DFT results

first transition state in the aqueous cleavage of the Si-Si bond of SiH2(OH)-SiH3 (a cluster model of silicon) by OH⁻ with N(CH3)4⁺, 3 further explicit waters, etchant at 1 mol/L, its parts already together, associative path; at this point: Si-O forms
functional: B3LYP-D4/C-PCM
Si–Si distance to the leaving group: 2.342 Å
imaginary-mode frequency νi (magnitude): 118 cm⁻¹
d(Si–O) of the forming bond: 2.456 Å
attack angle relative to the bond to the leaving group: 78 degrees

second intermediate in the aqueous cleavage of the Si-Si bond of Si(SiH3)2F-SiH3 (a cluster model of silicon) by F⁻ with NH4⁺, 3 further explicit waters, etchant at 1 mol/L, its parts already together, associative path; at this point: with the bond broken and a new group on the center
functional: B3LYP-D4/C-PCM
Si–Si distance to the leaving group: 4.070 Å

Si(OH)3-Si(SiH3)3 (solvent: water), before any attack on the bond shown by the dash
functional: B3LYP-D4/C-PCM
Si–Si distance to the leaving group: 2.333 Å

second transition state in the aqueous oxidation of the Si-Si bond of Si(SiH3)2F-SiH3 (a cluster model of silicon) by H2O2 with NH3, 3 further explicit waters, etchant at 1 mol/L, its parts already together, multistep oxidation; at this point: Si-O forms, Si-Si breaks, O-O breaks and H transfer
functional: B3LYP-D4/C-PCM
Si–Si distance to the leaving group: 2.487 Å
imaginary-mode frequency νi (magnitude): 393 cm⁻¹

intermediate in the aqueous oxidation of the Si-Si bond of Si(OH)3-Si(GeH3)3 (a cluster model of SiGe) by HO2⁻, 3 further explicit waters, etchant at 1 mol/L, multistep oxidation; at this point: adduct
functional: B3LYP-D4/C-PCM
Si–Si distance to the leaving group: 2.386 Å

first transition state of HF-induced aqueous scission of the Si-Si bond in SiF3-SiH2OH, a silicon cluster model, 3 further explicit waters, etchant at 1 mol/L, associative path; at this point: Si-F forms, Si-O forms and H transfer
functional: B3LYP-D4/C-PCM
Si–Si distance to the leaving group: 2.364 Å
imaginary-mode frequency νi (magnitude): 149 cm⁻¹

TS1 of aqueous Si-Si oxidation by H2O2 in the Si cluster model SiH2(SiH3)-SiH3, 2 further explicit waters, etchant at 1 mol/L, multistep oxidation; at this point: Si-O forms
functional: B3LYP-D4/C-PCM
Si–Si distance to the leaving group: 2.338 Å
imaginary-mode frequency νi (magnitude): 52 cm⁻¹

first intermediate in the aqueous cleavage of the Si-Si bond of Si(OH)3-SiH2F (a cluster model of silicon) by HF2⁻, 3 further explicit waters, etchant at 1 mol/L, associative path; at this point: adduct
functional: B3LYP-D4/C-PCM
Si–Si distance to the leaving group: 2.338 Å
d(Si–F) of the new bond: 1.819 Å
∠(new ligand–central atom–leaving group): 80 degrees

second saddle point on the aqueous F⁻ cleavage path of the Si-Si bond of Si(SiH3)(OH)2-SiH3 (cluster model of silicon), 1 further explicit water, etchant at 1 mol/L, associative path; at this point: Si-Si breaks
functional: B3LYP-D4/C-PCM
Si–Si distance to the leaving group: 3.625 Å
imaginary-mode frequency νi (magnitude): 41 cm⁻¹